| Compound | Case | Method | Remark | Energy change on moving the solute from an interstitial site in bulk Mo to the most stable segregation site [eV] |
|---|---|---|---|---|
| N at the Σ5 (001) twist GB in bcc Mo | one solute atom per 0.99 nm² | r²SCAN | this method missed its lab check | -2.70 |